compound & space group & functional & distance to the convex hull [meV atom⁻¹] & cohesive energy E_c [eV/atom] & crystal density [g/cc] & ΔH_f (incl. SOC) [eV/atom] \\
\hline
TlIr(SO₄)₂ & P3̄ & r2SCAN meta-GGA & 0.0 & 4.37 & 5.85 & -1.210 \\